Computed values

| formula | space group | functional | result |
|---|---|---|---|
| silver tetraiodobismuthate | P2/c, monoclinic | r2SCAN+D4 | shear modulus 7 GPa; Young's modulus 18 GPa |
| VNiPd | Pmmn, orthorhombic | DFT (r2SCAN) | largest atomic moment 0.93 μB; magnetisation 0.00 T; size of the spin polarisation at Fermi level 0.00 %; lead of parallel spins over the best other order -8 meV per magnetic atom |
| W2SiS6 | P2, monoclinic | an optimally tuned hybrid (PBE-based, with a spin-orbit correction) | computed excess of the least direct gap over the band gap, by the optimally tuned hybrid 0.00 eV |
| Ra3Hf8N12 | P321, trigonal | DFT (r2SCAN) | energy of formation -1.63 eV/atom |